crystal & space group & system & method & result \\
\hline
NaCaLaF$_6$ & P3, #143 & hafnium dopant on a lanthanum site ($\mathrm{Hf_{La}}$), site fraction 1/6 & DFT-r2SCAN & energy of substitution 4.61 eV \\
(110) Y$_2$CoAl surface & P4/mmm, #123 & 4.8 Å thick film & WC & computed VBM–CBM gap 0.00 eV \\
C15 NbCr$_2$ & Fd-3m, #227 & platinum dopant on a niobium site ($\mathrm{Pt_{Nb}}$), site fraction 1/8 & DFT-r2SCAN & unit cell dimension a 6.883 Å; average bond length at the dopant site (16 nearest neighbors) 2.864 Å; relative change in mean atomic volume -1.320 % \\
SrAuSn & P-6m2, #187 & - & HSEsol+SOC & near-Fermi-level density of states (DOS, window half-width ≈ 0.4 eV) 0.279 states/eV per atom \\
ZrSnS$_2$Se$_2$ & C2/m, #12 & antimony dopant on a tin site ($\mathrm{Sb_{Sn}}$), site fraction 1/6 & HSE06+D3(BJ) & computed energy of the lowest unoccupied state relative to the highest occupied state 0.000 eV \\
Ba$_4$Te$_2$PS$_7$ & P1, #1 & closely spaced impurity pair & DFT-r2SCAN & computed largest energy gap near the Fermi level 1.144 eV; computed energy of the lowest unoccupied state relative to the highest occupied state 1.144 eV \\
Zr$_3$Sb$_4$ & I4/mmm, #139 & silicon dopant on an antimony site ($\mathrm{Si_{Sb}}$) (next to 4 Sb and 6 Zr), x_Si = 12.5% & DFT (LDA) & near-Fermi-level density of states (DOS, window half-width ≈ 0.4 eV) 0.560 states/eV per atom \\
(100) Ba$_2$CdB$_2$O$_6$ surface & C2/m, #12 & 4.2 Å thick film & DFT-HSE06 & surface formation energy 0.73 J/m^2 \\